DFT results

Formula  Case  Functional  Remark  Shortest lattice parameter of the pseudocubic cell [angstrom]  Intermediate-length cell edge in the pseudocubic setting [angstrom]  Longest pseudocubic axis [angstrom]
P21/c monoclinic phase of HfO₂ with Ce dopants occupying 6.25% of cation sites  in-plane lattice fixed to the polar phase's (111) plane at 0% biaxial strain, most stable orientation of this phase, one Hf₃₀Ce₂O₆₄ special quasirandom structure  r2SCAN+rVV10  not checked against measurements; the monoclinic phase is strongly distorted  5.067  5.184  5.402
monoclinic P21/c Hf₀.₅Zr₀.₅O₂ with 6.25% cation-site Gd doping and 1.56% of O sites vacant for charge compensation  in-plane lattice fixed to the polar phase's (001) plane at +1% biaxial strain, most stable orientation of this phase, one Hf₁₅Zr₁₅Gd₂O₆₃ special quasirandom structure  DFT-r2SCAN  not checked against measurements  5.121  5.289  5.337
tetragonal P42/nmc Hf₀.₅Zr₀.₅O₂ co-doped with Ga on 6.25% of cation sites and F on 3.12% of anion sites  fully relaxed, single Hf₁₅Zr₁₅Ga₂O₆₂F₂ SQS  DFT (LDA)  not checked against measurements  5.017  5.018  5.128
monoclinic P21/c ZrO₂ with 6.25% cation-site Gd doping and 1.56% of O sites vacant for charge compensation  in-plane lattice fixed to the polar phase's (001) plane at +1% biaxial strain, most stable orientation of this phase, one Zr₃₀Gd₂O₆₃ special quasirandom structure  r2SCAN+rVV10  not checked against measurements  5.139  5.279  5.330
monoclinic P21/c HfO₂ with 3.12% cation-site Mn doping and 1.56% of O sites vacant for charge compensation  fully relaxed, single Hf₃₁MnO₆₃ SQS  DFT-PBEsol  not checked against measurements  5.102  5.171  5.274
P21/c monoclinic phase of Hf₀.₅Zr₀.₅O₂ with Si dopants occupying 6.25% of cation sites  in-plane lattice fixed to the polar phase's (111) plane at +1% biaxial strain, most stable orientation of this phase, one Hf₁₅Zr₁₅Si₂O₆₄ special quasirandom structure  DFT-r2SCAN  not checked against measurements; the monoclinic phase is strongly distorted  5.051  5.215  5.428
antipolar Pbca-HfO₂ with 12.5% of the host cations replaced by boron and 3.12% of the oxygen sites left vacant to compensate  fully relaxed, single Hf₂₈B₄O₆₂ SQS  DFT-PBEsol  not checked against measurements  5.004  5.067  5.187
antipolar Pbca-ZrO₂ with 18.8% of the host cations replaced by lanthanum and 4.69% of the oxygen sites left vacant to compensate  fully relaxed, single Zr₂₆La₆O₆₁ SQS  DFT-PBEsol  not checked against measurements  5.167  5.183  5.281
monoclinic (P21/c) HfO2 with Al on 12.5% of the cation sites and compensating vacancies on 3.12% of the O sites, with the dopants filling adjacent cation planes in turn, normal to the polar phase's a axis  Hf₂₈Al₄O₆₂ periodic cell, no epitaxial constraint, relaxed lattice  DFT (LDA)  not checked against measurements  5.042  5.077  5.163
antipolar Pbca-Hf₀.₅Zr₀.₅O₂ with 6.25% of the host cations replaced by scandium and 1.56% of the oxygen sites left vacant to compensate  in-plane lattice fixed to the polar phase's (001) plane at -3% biaxial strain, most stable orientation of this phase, one Hf₁₅Zr₁₅Sc₂O₆₃ special quasirandom structure  DFT-r2SCAN  not checked against measurements  4.899  5.099  5.292
HfO₂ (polar orthorhombic Pca2₁) doped with Al on 6.25% of the cation sublattice and charge-balanced by vacancies on 1.56% of O sites  in-plane lattice fixed to the polar phase's (001) plane at +1% biaxial strain, most stable orientation of this phase, one Hf₃₀Al₂O₆₃ special quasirandom structure  DFT-PBEsol  not checked against measurements  4.976  5.048  5.271
monoclinic P21/c HfO₂ co-doped with Al (6.25%) and Nb (6.25%) on the cation sublattice  fully relaxed, single Hf₂₈Al₂Nb₂O₆₄ SQS  DFT-PBEsol  not checked against measurements  5.069  5.126  5.270
Hf₀.₅Zr₀.₅O₂:Gd,Ti (P21/c monoclinic), Gd on 12.5% and Ti on 6.25% of cation sites, compensating vacancies on 3.12% of O sites  fully relaxed, single Hf₁₃Zr₁₃Gd₄Ti₂O₆₂ SQS  DFT-HSE06  not checked against measurements  5.198  5.209  5.337
P21/c monoclinic phase of ZrO₂ with Sn dopants occupying 25% of cation sites  fully relaxed, single Zr₂₄Sn₈O₆₄ SQS  DFT-HSE06  not checked against measurements  5.103  5.149  5.412
lanthanum–titanium co-doped tetragonal Hf₀.₅Zr₀.₅O₂ (P42/nmc), on 12.5% and 6.25% of cation sites respectively, with 3.12% of O sites vacant as compensation  fully relaxed, single Hf₁₃Zr₁₃La₄Ti₂O₆₂ SQS  DFT (LDA)  not checked against measurements; the tetragonal cell is distorted, and is tetragonal only on average  5.083  5.101  5.141
(In, Ta)-codoped t-Hf₀.₅Zr₀.₅O₂ (P42/nmc) with dopants on 6.25% and 6.25% of cation sites, respectively  fully relaxed, single Hf₁₄Zr₁₄In₂Ta₂O₆₄ SQS  DFT-r2SCAN  not checked against measurements  5.076  5.081  5.231
aluminum-doped tetragonal Hf₀.₅Zr₀.₅O₂ (space group P42/nmc) with Al on 12.5% of its cation sites and compensating vacancies on 3.12% of its O sites  in-plane lattice fixed to the polar phase's (111) plane at -2% biaxial strain, most stable orientation of this phase, one Hf₁₄Zr₁₄Al₄O₆₂ special quasirandom structure  DFT-PBEsol  not checked against measurements; the tetragonal cell is distorted, and is tetragonal only on average  5.016  5.049  5.125
non-polar orthorhombic (Pbcn) HfO2 with Ca on 3.12% of the cation sites and compensating vacancies on 1.56% of the O sites  clamped to the polar phase's (001) plane at -3% biaxial strain, in its own lowest orientation, one quasi-random Hf31CaO63 cell  DFT-PBEsol  not checked against measurements  4.870  5.075  5.784
monoclinic P21/c HfO₂ co-doped with Ga (12.5%) and Nb (12.5%) on the cation sublattice  fully relaxed, single Hf₂₄Ga₄Nb₄O₆₄ SQS  r2SCAN+rVV10  not checked against measurements  5.053  5.089  5.285
lanthanum–aluminum co-doped tetragonal Hf₀.₅Zr₀.₅O₂ (P42/nmc), on 3.12% and 3.12% of cation sites respectively, with 1.56% of O sites vacant as compensation  fully relaxed, single Hf₁₅Zr₁₅LaAlO₆₃ SQS  DFT-r2SCAN  not checked against measurements; the tetragonal cell is distorted, and is tetragonal only on average  5.101  5.122  5.143
monoclinic P21/c HfO₂ co-doped with Sc (6.25%) and Nb (6.25%) on the cation sublattice  fully relaxed, single Hf₂₈Sc₂Nb₂O₆₄ SQS  DFT-PBEsol  not checked against measurements  5.085  5.165  5.261
Si-doped monoclinic Hf₀.₅Zr₀.₅O₂ (P21/c) with 3.12% of cation sites doped and uncompensated O vacancies on 3.12% of O sites  fully relaxed, single Zr₁₆Hf₁₅SiO₆₂ SQS  DFT-HSE06  not checked against measurements  5.147  5.175  5.311
Si-substituted Pbca HfO₂ (antipolar orthorhombic), Si/(all cations) = 6.25%  in-plane lattice fixed to the polar phase's (111) plane at -2% biaxial strain, most stable orientation of this phase, one Hf₃₀Si₂O₆₄ special quasirandom structure  DFT (LDA)  not checked against measurements  4.906  4.952  5.117
strontium-doped tetragonal ZrO₂ (space group P42/nmc) with Sr on 3.12% of its cation sites and compensating vacancies on 1.56% of its O sites  in-plane lattice fixed to the polar phase's (001) plane at +1% biaxial strain, most stable orientation of this phase, one Zr₃₁SrO₆₃ special quasirandom structure  r2SCAN+rVV10  not checked against measurements; the tetragonal cell is distorted, and is tetragonal only on average  5.083  5.117  5.334
monoclinic (P21/c) Hf₀.₅Zr₀.₅O₂ where Gd occupies 3.12% of the cation sites and F occupies 1.56% of the anion sites  fully relaxed, single Zr₁₆Hf₁₅GdO₆₃F SQS  DFT-r2SCAN  not checked against measurements  5.149  5.213  5.325
lanthanum-doped tetragonal HfO₂ (space group P42/nmc) with La on 12.5% of its cation sites and compensating vacancies on 3.12% of its O sites  in-plane lattice fixed to the polar phase's (111) plane at 0% biaxial strain, most stable orientation of this phase, one Hf₂₈La₄O₆₂ special quasirandom structure  DFT-r2SCAN  not checked against measurements; the tetragonal cell is distorted, and is tetragonal only on average; nearer to cubic than to tetragonal  5.148  5.169  5.197
antipolar Pbca-HfO₂ with 3.12% of the host cations replaced by strontium and 1.56% of the oxygen sites left vacant to compensate  in-plane lattice fixed to the polar phase's (111) plane at -2% biaxial strain, most stable orientation of this phase, one Hf₃₁SrO₆₃ special quasirandom structure  DFT-r2SCAN  not checked against measurements  4.984  5.056  5.208
(Y, Nb)-codoped t-ZrO₂ (P42/nmc) with dopants on 3.12% and 3.12% of cation sites, respectively  fully relaxed, single Zr₃₀YNbO₆₄ SQS  DFT-r2SCAN  not checked against measurements  5.096  5.100  5.233
gallium-doped tetragonal Hf₀.₅Zr₀.₅O₂ (space group P42/nmc) with Ga on 12.5% of its cation sites and compensating vacancies on 3.12% of its O sites  in-plane lattice fixed to the polar phase's (111) plane at +2% biaxial strain, most stable orientation of this phase, one Hf₁₄Zr₁₄Ga₄O₆₂ special quasirandom structure  DFT (LDA)  not checked against measurements; the tetragonal cell is distorted, and is tetragonal only on average  5.041  5.045  5.160
monoclinic (P21/c) ZrO2 with Al on 3.12% of the cation sites, Sc on 3.12% of the cation sites and compensating vacancies on 1.56% of the O sites  stress-free, one quasi-random Zr30AlScO63 cell  DFT-r2SCAN  not checked against measurements  5.153  5.210  5.307
tetragonal polymorph of Hf₀.₅Zr₀.₅O₂ (P42/nmc)  in-plane lattice fixed to the polar phase's (001) plane at -1% biaxial strain, most stable orientation of this phase, one Hf₁₆Zr₁₆O₆₄ special quasirandom structure  DFT-PBEsol  not checked against measurements  4.984  5.075  5.190
polar orthorhombic (Pca21) HfO2  clamped to the polar phase's (001) plane at 0% biaxial strain, in its own lowest orientation  DFT-r2SCAN  not checked against measurements  5.030  5.059  5.247